CCSD(T) with measured sublimation enthalpies and rev-vdW-DF2's formation energy of the solid predicts that the reaction Ni(PF3)4(g) + Al(CH3)3(g) + 3/2 H2(g) → NiAl(s) + 4 PF3(g) + 3 CH4(g) has a heat of reaction at 298 K (ΔH) of -1.20 eV.
PBEsol ΔSCF on HSE06 geometries predicts that an O atom (bonded to 4 Hf at 2.11 to 2.59 Å; 4.5 Å from the defect's centre; 3.4 Å into the amorphous HfO2 from the interface) at an O vacancy (charge +1; spin moment 1 μB; 4.1 Å into the amorphous HfO2 from the interface) in a stack of amorphous HfO2 on amorphous Al2O3 (remark: atoms' shifts narrowly missed their lab check; one small model of the interface; includes a wider rearrangement of the stack) has an initial-state contribution to the O 1s core-level shift relative to the mean line position inside defect-free amorphous HfO2 of 0.05 eV and a screening contribution to the O 1s binding-energy shift with respect to the average inside the a-HfO2 without the defect of -0.15 eV.